Compound; Case; Theory; Remark; Co 2p3/2 binding energy shift relative to the substrate peak [eV]
bare (0001)-oriented cobalt surface; "surface Co atom (bonded to 9 Co, and to 2 C of the adsorbate; 0.3 Å above the adsorbate-free surface's top heavy atom) beside the adsorbed product of the step W(CO)5* → W(CO)4* + CO* (earlier: W(CO)6 dissociates at its bond to CO), coverage 1.19 per nm²"; RPBE ΔSCF on r2SCAN+rVV10 geometries; "its lab check passed, but had no case like this; the product may have lower forms; about the mean of a spin-split line"; 0.36